formula  symmetry  functional  result
Mg-Cu-Ag-Au compound MgCuAgAu  F-43m  r²SCAN  DOS at EF with SOC 0.29 per eV per atom
YCaTeSe  R3m  r2SCAN+rVV10  bulk modulus K 60 GPa
beta-DyAl3  R-3m  r²SCAN  Dy 5d orbital occupancy per atom 2.7; occupied Dy 5d band centre relative to EF -2.43 eV; Al 3p orbital occupancy per atom 2.0; occupied Al 3p band centre relative to EF -3.25 eV
sodium magnesium molybdenum fluoride (NaMgMoF6)  P-31c  HSE06  magnitude of the largest Mo magnetic moment within atomic spheres 1.76 Bohr magnetons
Ca-La-Mg compound Ca5LaMg6  Immm  r²SCAN  mean imaginary dielectric constant ε₂ due to interband transitions at wavelengths of 800 to 2500 nm 26
C13H14FNO6  P-1  r2SCAN+rVV10  volume 9.1 A^3/atom
LaMn4Sb12  Im-3  r²SCAN  dNN(Mn–Sb) 2.71 Å; dNN(La–Sb) 3.54 Å
yttrium nickel phosphide (Y6Ni20P13)  P-6  r²SCAN  heat of formation -0.97 eV atom⁻¹
La3AgAl3Sn2  P-62m  r²SCAN  average Bader charge of La 1.34 e; average Bader charge of Ag -1.36 e; average Bader charge of Al 0.10 e; average Bader charge of Sn -1.48 e
Y2In5Ge  Pmmm  r²SCAN  ħω_p 5.47 eV; rms Fermi velocity ⟨v_F²⟩^(1/2) 8.44 ×10⁵ m/s; ρλ 15.2 ×10⁻¹⁶ Ω m²; minimum plasma energy ħω_p 5.20 eV; ωp,max 5.68 eV; ρλ along the most favorable axis 13.7 ×10⁻¹⁶ Ω m²
Tl5GaCl8  F-43m  r2SCAN+rVV10  average Bader charge of Tl 0.73 e; average Bader charge of Ga 1.66 e; average Bader charge of Cl -0.66 e
C6H15F4NS  P-1  r2SCAN+rVV10  hole effective mass at 16° from the a* axis 9.4 m0; hole effective mass mh* at 20° from [001] 27 m0; hole effective mass mh* at 6° from [010] 39 m0
Ag-In compound Ag5In6  C2/m  r²SCAN  Re εr at 633 nm wavelength -27; imaginary part of the dielectric function at 633 nm 13
Sc-Ni-Ga compound Sc3Ni7Ga2  R-3m  r²SCAN  modulus of elasticity in shear 74.8 GPa; Young's modulus E 193 GPa; Poisson's ratio σ 0.29; mass density 6.99 g cm⁻³; K 154 GPa; universal anisotropy index A^U 0.22
ZrAl4C4  P-3m1  r²SCAN  wavelength of the dip in reflectivity 500 nm; reflectance at the dip 20 %
Y-Mg compound Y4Mg  R-3m  r²SCAN  heat of formation 0.03 eV atom⁻¹